{"formula": "NaZr2(PO4)3", "sg": "R-3c", "xc": "r2SCAN+rVV10", "change of the mean refractive index with pressure [10⁻³ per GPa]": 1.53, "largest stress-optic coefficient [per TPa]": 6.8, "largest acousto-optic figure of merit for longitudinal sound [10⁻¹⁵ s³/kg]": 0.67, "largest Brillouin figure n⁷p²/ρv [10⁻⁹ m² s/kg]": 39.7}
{"formula": "KI", "sg": "Fm-3m", "xc": "r2SCAN+rVV10", "change of the mean refractive index with pressure [10⁻³ per GPa]": 31.30, "largest stress-optic coefficient [per TPa]": 8.4, "largest acousto-optic figure of merit for longitudinal sound [10⁻¹⁵ s³/kg]": 18.36, "largest Brillouin figure n⁷p²/ρv [10⁻⁹ m² s/kg]": 185.2}
{"formula": "rhombohedral barium titanate", "xc": "r2SCAN+rVV10", "change of the mean refractive index with pressure [10⁻³ per GPa]": 13.24, "largest stress-optic coefficient [per TPa]": 79.5, "largest acousto-optic figure of merit for longitudinal sound [10⁻¹⁵ s³/kg]": 30.96, "largest Brillouin figure n⁷p²/ρv [10⁻⁹ m² s/kg]": 1276}
{"formula": "lead iodide", "sg": "No. 62", "xc": "r2SCAN+rVV10", "change of the mean refractive index with pressure [10⁻³ per GPa]": 90.46, "largest stress-optic coefficient [per TPa]": 110.5, "largest acousto-optic figure of merit for longitudinal sound [10⁻¹⁵ s³/kg]": 436.52, "largest Brillouin figure n⁷p²/ρv [10⁻⁹ m² s/kg]": 2911.2}
{"formula": "CsInSBr2", "sg": "No. 62", "xc": "r2SCAN+rVV10", "change of the mean refractive index with pressure [10⁻³ per GPa]": 57.63, "largest stress-optic coefficient [per TPa]": 25.08, "largest acousto-optic figure of merit for longitudinal sound [10⁻¹⁵ s³/kg]": 108.5, "largest Brillouin figure n⁷p²/ρv [10⁻⁹ m² s/kg]": 591.8}
{"formula": "K2IrTlH6", "sg": "No. 225", "xc": "r2SCAN+rVV10", "change of the mean refractive index with pressure [10⁻³ per GPa]": 59.46, "largest stress-optic coefficient [per TPa]": 52.76, "largest acousto-optic figure of merit for longitudinal sound [10⁻¹⁵ s³/kg]": 262.51, "largest Brillouin figure n⁷p²/ρv [10⁻⁹ m² s/kg]": 5984}
{"formula": "Cs2GeCl4", "sg": "No. 63", "xc": "r2SCAN+rVV10", "change of the mean refractive index with pressure [10⁻³ per GPa]": 93.50, "largest stress-optic coefficient [per TPa]": 94.35, "largest acousto-optic figure of merit for longitudinal sound [10⁻¹⁵ s³/kg]": 449.3, "largest Brillouin figure n⁷p²/ρv [10⁻⁹ m² s/kg]": 5797.4}
{"formula": "BaBiO2Cl", "sg": "No. 63", "xc": "r2SCAN+rVV10", "change of the mean refractive index with pressure [10⁻³ per GPa]": 15.24, "largest stress-optic coefficient [per TPa]": 10.1, "largest acousto-optic figure of merit for longitudinal sound [10⁻¹⁵ s³/kg]": 15.7, "largest Brillouin figure n⁷p²/ρv [10⁻⁹ m² s/kg]": 264}
{"formula": "K2TaNbO6", "sg": "No. 160", "xc": "r2SCAN+rVV10", "change of the mean refractive index with pressure [10⁻³ per GPa]": 8.80, "largest acousto-optic figure of merit for longitudinal sound [10⁻¹⁵ s³/kg]": 25.92, "largest Brillouin figure n⁷p²/ρv [10⁻⁹ m² s/kg]": 1360}
{"formula": "Li2TiCl6", "sg": "No. 162", "xc": "r2SCAN", "change of the mean refractive index with pressure [10⁻³ per GPa]": 28.17, "largest stress-optic coefficient [per TPa]": 12.45, "largest acousto-optic figure of merit for longitudinal sound [10⁻¹⁵ s³/kg]": 19.67, "largest Brillouin figure n⁷p²/ρv [10⁻⁹ m² s/kg]": 1019.1}
{"formula": "calcium metagermanate perovskite", "sg": "No. 62", "xc": "r2SCAN", "change of the mean refractive index with pressure [10⁻³ per GPa]": -4.05, "largest stress-optic coefficient [per TPa]": 2.92, "largest acousto-optic figure of merit for longitudinal sound [10⁻¹⁵ s³/kg]": 2.06, "largest Brillouin figure n⁷p²/ρv [10⁻⁹ m² s/kg]": 84.0}
{"formula": "Cs2AgSbBr6", "sg": "P-3m1", "xc": "r2SCAN+rVV10", "change of the mean refractive index with pressure [10⁻³ per GPa]": 58.83, "largest stress-optic coefficient [per TPa]": 19.24, "largest acousto-optic figure of merit for longitudinal sound [10⁻¹⁵ s³/kg]": 133, "largest Brillouin figure n⁷p²/ρv [10⁻⁹ m² s/kg]": 1008.2}
{"formula": "Rb2Se3", "sg": "No. 36", "xc": "r2SCAN+rVV10", "change of the mean refractive index with pressure [10⁻³ per GPa]": 106.59, "largest stress-optic coefficient [per TPa]": 103.7, "largest acousto-optic figure of merit for longitudinal sound [10⁻¹⁵ s³/kg]": 483.5, "largest Brillouin figure n⁷p²/ρv [10⁻⁹ m² s/kg]": 5687.3}
{"formula": "PbFCl-type calcium hydride chloride", "sg": "No. 129", "xc": "r2SCAN+rVV10", "change of the mean refractive index with pressure [10⁻³ per GPa]": 10.40, "largest stress-optic coefficient [per TPa]": 3.48, "largest acousto-optic figure of merit for longitudinal sound [10⁻¹⁵ s³/kg]": 7.15, "largest Brillouin figure n⁷p²/ρv [10⁻⁹ m² s/kg]": 171}
{"formula": "Cs2PtS2", "sg": "Immm", "xc": "r2SCAN", "change of the mean refractive index with pressure [10⁻³ per GPa]": 20.84, "largest stress-optic coefficient [per TPa]": 21.94, "largest acousto-optic figure of merit for longitudinal sound [10⁻¹⁵ s³/kg]": 39.76, "largest Brillouin figure n⁷p²/ρv [10⁻⁹ m² s/kg]": 800.2}
{"formula": "Rb2RhH5", "sg": "No. 123", "xc": "r2SCAN", "change of the mean refractive index with pressure [10⁻³ per GPa]": 18.21, "largest stress-optic coefficient [per TPa]": 18.45, "largest acousto-optic figure of merit for longitudinal sound [10⁻¹⁵ s³/kg]": 13.2}